Crystal; Symmetry; System; Theory; Remark; Result
NH adlayer on Mo/Si-terminated t-MoSi2(110); -; 1.25 nm² of surface per periodic cell; rev-vdW-DF2; "the surface itself rearranges; at best metastable in rev-vdW-DF2; may be far too high, as forms that rebuild the surface were set aside"; "Φ at 13.6 adsorbates per nm² 3.84 eV; mean Bader charge per adsorbate at 13.6 per nm² -1.41 e; Φ at 15.2 adsorbates per nm² 3.87 eV; mean Bader charge per adsorbate at 15.2 per nm² -1.37 e"
cubic Cu; Fm-3m; unsupported (100) film with a thickness of 3.04 nm, made, thickness of 17 atomic planes; PBEsol on rescaled r2SCAN geometries; this method missed its lab check on elements' work functions; work function 4.64 eV
an adlayer of MoCp on Mo(110); -; 1.12 nm² cell; rev-vdW-DF2; lies above a mixture of thinner and denser layers in rev-vdW-DF2; "Φ at 1.8 adsorbates per nm² 3.90 eV; mean Bader charge per adsorbate at 1.8 per nm² -0.36 e"
C adlayer on the Ru(0001) surface; -; 1.02 nm² of surface per periodic cell; rev-vdW-DF2; -; "Φ at 13.8 adsorbates per nm² 5.90 eV; mean Bader charge per adsorbate at 13.8 per nm² -0.40 e; Φ at 15.7 adsorbates per nm² 5.85 eV; mean Bader charge per adsorbate at 15.7 per nm² -0.36 e"
CH2CHCH2-covered Ni/Si-terminated NiSi(010) (b < a < c setting); -; 1.16 nm² of surface per periodic cell; rev-vdW-DF2; -; "Φ at 4.3 adsorbates per nm² 3.78 eV; mean Bader charge per adsorbate at 4.3 per nm² -1.12 e; Φ at 5.2 adsorbates per nm² 3.86 eV; mean Bader charge per adsorbate at 5.2 per nm² -0.91 e; Φ at 6.9 adsorbates per nm² 3.98 eV; mean Bader charge per adsorbate at 6.9 per nm² -0.65 e"
an adlayer of CH on Ir(111); -; 1.03 nm² cell; rev-vdW-DF2; -; "Φ at 7.8 adsorbates per nm² 4.19 eV; mean Bader charge per adsorbate at 7.8 per nm² -0.30 e; Φ at 9.7 adsorbates per nm² 3.87 eV; mean Bader charge per adsorbate at 9.7 per nm² -0.30 e; Φ at 11.6 adsorbates per nm² 3.60 eV; mean Bader charge per adsorbate at 11.6 per nm² -0.30 e"
clean (111) surface of rhodium; -; simulation cell with a 0.75 nm² cross-section parallel to the surface; RPBE//r2SCAN+rVV10; r2SCAN+rVV10's magnetism here may be an artefact; work function 4.99 eV